Calculated properties

1. SrRh2Zn9 [I41/amd]: r2SCAN meta-GGA mean atomic volume 16.0 Å³ per atom
2. Ca2AlRuO6 [C2/m]: r2SCAN meta-GGA electron mass 4° off the [10−1] direction 7.4 m₀, electron m* (∥ b) 13 m₀, electron effective mass at 24° from c* 20 m₀
3. La2Fe3B5 [C2]: r2SCAN meta-GGA 5d orbital population per La atom (occupied states) 2.2, mean energy of the filled lanthanum 5d states measured from the Fermi level -2.90 eV, 4f orbital population per La atom (occupied states) 0.2, mean energy of the filled lanthanum 4f states measured from the Fermi level -2.15 eV, 3d orbital population per Fe atom (occupied states) 6.8, mean energy of the filled iron 3d states measured from the Fermi level -2.45 eV
4. Cs2GeI2Cl4 [I4/mmm]: r2SCAN+rVV10 shifted to the HSE06 gap RI (long-wavelength limit) 1.99, high-frequency dielectric constant 3.96, refractive index at 589 nm 2.25, long-wavelength refractive-index anisotropy 0.185, refractive-index anisotropy at 589 nm 0.292, direct absorption edge (α = 1 μm⁻¹) 2.07 eV
5. Ca2Pt2Sn [C2/c]: r2SCAN meta-GGA small-sphere absorption in water over the 400–700 nm range 21 μm²/μm³, small-sphere absorption in water over the 700–1350 nm range 5.6 μm²/μm³
6. BaRh3GeB [Cmcm]: r2SCAN meta-GGA colour parameter L* 75, a* 0.00, CIELAB b* 2, C* (CIELAB color) 2
7. CdZn2Te3 [Cc]: r2SCAN+rVV10 me* (DOS) 0.11 m₀, NC (300 K) 8.9e+17 per cm³, ΔE to next CB 0.51 eV, hole effective mass mp* 0.54 m₀, hole DOS mass mdh 1.4 m₀, valence band effective density of states Nv at room temperature 4.2e+19 per cm³
8. C5H9AuBr3N [Pnma]: r2SCAN+rVV10 ΔEf -0.12 eV per atom
9. CH2ClF (chlorofluoromethane) [P21]: r2SCAN+rVV10 me* (DOS) 4.3 m₀, NC (300 K) 2.3e+20 per cm³, ΔE to next CB 0.43 eV, hole effective mass mp* 3.9 m₀, hole DOS mass mdh 12 m₀, valence band effective density of states Nv at room temperature 1e+21 per cm³
10. Ag5Au6Ge [Immm]: r2SCAN meta-GGA dNN(Ag–Au) 2.87 angstrom, dNN(Au–Ge) 2.87 angstrom, shortest Ag–Ag bond length 2.90 angstrom
11. Sr3Rh4Sb4 [I-43m]: r2SCAN meta-GGA unscreened free-carrier plasma energy ħω_p 2.01 eV, position of the lowest plasmon resonance 12.91 eV, opaque-surface solar absorptance α_sol 50 %, daylight transmittance of a 10 nm film 33 %, mean interband ε″ (800–2500 nm) 30
12. FeNbTe2 [P21/c]: r2SCAN+rVV10 ρλ product along the least favorable axis 219 ×10⁻¹⁶ Ω m², degree of spin polarization of the current 76 %
13. Na2PbCdTe4 [I-4]: r2SCAN+rVV10 average partial charge on sodium by Bader partitioning 0.84 e, average partial charge on lead by Bader partitioning 0.66 e, average partial charge on cadmium by Bader partitioning 0.59 e, average partial charge on tellurium by Bader partitioning -0.73 e
14. Cs3SbS4·H2O [P21/c]: r2SCAN+rVV10 electron effective mass at 3° from c* 0.81 m₀, electron effective mass at 3° from the a axis 1.3 m₀, electron m* (∥ b) 1.3 m₀
15. Ti4InC2S [P-6m2]: r2SCAN meta-GGA colour parameter L* 76, a* 0.00, CIELAB b* 8, C* (CIELAB color) 8
16. K2Bi(CO3)(PO4) [P21/m]: r2SCAN meta-GGA electron m* (∥ b) 0.87 m₀, effective electron mass along a* 1.4 m₀, electron m* (∥ c) 28 m₀